{"formula": "isolated slab with 6 metal-atom layers built from bulk antipolar Pbca HfO₂ in the (001) orientation", "case": "indexed on a 10.0 × 5.2 × 5.0 Å cell, bare, doped with 2 Al for Hf and 1 O vacancy per 52 Å² cell, dopants in the outermost cation layer", "xc": "one-shot HSE06 on r2SCAN+rVV10 orbitals and geometries", "remark": "the same calculation in r2SCAN+rVV10 missed its lab check; the doped film is only metastable with the dopants in the middle", "segregation energy from the film's middle (negative if favorable) [eV per Al]": -1.239}